Calculated properties

When Sc$_{2}$AsSe in #194 is calculated with DFT-r2SCAN, the twice the first moment of the Eliashberg function α²F(ω) in r2SCAN is 168 meV² and the r2SCAN logarithmically averaged phonon energy ħω_log is 22.4 meV.
We ran DFT-r2SCAN on Sc$_{3}$IrB$_{7}$ in #63 and found that its twice the first moment of the Eliashberg function α²F(ω) in r2SCAN is 730 meV² and its r2SCAN logarithmically averaged phonon energy ħω_log is 41.4 meV.
When Sr2CaGe2N2 in P21/m is calculated with DFT-r2SCAN, the twice the first moment of the Eliashberg function α²F(ω) in r2SCAN is 213 meV² and the r2SCAN logarithmically averaged phonon energy ħω_log is 21.7 meV.
We ran DFT-r2SCAN on Al8BC5 in R-3m and found that its twice the first moment of the Eliashberg function α²F(ω) in r2SCAN is 776 meV² and its r2SCAN logarithmically averaged phonon energy ħω_log is 33.2 meV.
When EuGe2-type CaSi$_{2}$ in #164 is calculated with DFT-r2SCAN, the twice the first moment of the Eliashberg function α²F(ω) in r2SCAN is 182 meV² and the electron-phonon-coupling-weighted log-average phonon energy is 21.5 meV.
We ran DFT-r2SCAN on Y3Cu6Sn5 in Immm and found that its twice the first moment of the Eliashberg function α²F(ω) in r2SCAN is 51 meV² and its r2SCAN logarithmically averaged phonon energy ħω_log is 10.9 meV.